First-principles data

DFT-r2SCAN run on Mn substituting for Al at the (112)[1-10] symmetric tilt grain boundary in θ-CuAl2, substituting for Al 0.9 Å from the boundary plane, one solute atom per 0.83 nm² (remark: not checked against measurements) finished: segregation energy from a substitutional site in bulk CuAl2 (negative if bound) = -0.46 eV
rev-vdW-DF2 run on atomic F on the Si-terminated tetragonal WSi2(112) surface, 1.2 F/nm², most stable site finished: height of F above the clean surface's top atoms = 1.70 Å, distance from F to the nearest Si = 1.64 Å, Bader charge of F = -0.85 e
r2SCAN+rVV10 run on F-covered monoclinic HfO₂(1̄11), 18.3 F atoms/nm², reaction Hf* + 4 F* + 2 NH3(g) → Hf vacancy + HfF2(NH2)2(g) + 2 HF(g) at a top Hf atom (originally bonded to already come out onto the surface, 6.3 Å from its site, and has 6 F), on a reconstructed surface, cell area 1.31 nm² (remark: this method missed its lab check on which materials etch; the surface has many rebuilt forms, and lower ones may exist; the surface is metastable, as it has a lower form) finished: overall reaction energy per atom removed = 5.27 eV
HSE06-D3//r2SCAN+rVV10 run on SiH2(NHtBu)2 adsorbed on Si(100)-(2×1), with one F on each dimer atom, non-dissociative adsorption, θ = 0.42 nm⁻² (remark: not checked against measurements) finished: adsorption energy (negative if bound) = -0.63 eV